Calculated properties

hybrid DFT (HSE06) gives Al1 W2 (I4/mmm, tetragonal) (on the lattice of V2Al) a calculated VBM–CBM gap of 0.00 eV.